First-principles data

Ni₃Pt₂ in P4mm, no. 99 by DFT-r2SCAN => calculated band gap 0.00 eV
Ag2HgSnTe2S2 in C2 by DFT-HSE06 => calculated band gap 0.65 eV
Rb2SrTaO3N in Pc by r2SCAN+rVV10 => density 6.18 g/cm³, cohesive energy 5.35 eV/atom
Y5Ru3 in P63/mcm by DFT-PBEsol => bulk modulus 85 GPa
Zr₂RhB₆ in Pbam, no. 55, neutral Zr vacancy (V_Zr) by DFT-r2SCAN => change of the net moment by a vacancy 0.00 μB
Ag₂CdGeS₄ in Pna2₁, no. 33 by DFT-r2SCAN => density 4.76 g/cm³, energy above competing phases -14 meV/atom, cohesive energy 3.26 eV/atom [lab value: density = 4.827 g/cm³ (orthorhombic, Pna2_1, X-ray density)]
La6Th2Ru13Os3 in R-3m by DFT-r2SCAN => shear modulus 25 GPa, Young's modulus 72 GPa
Y₅Zr₃N₈ in R3̄m, no. 166 by DFT-r2SCAN => energy of formation -1.97 eV per atom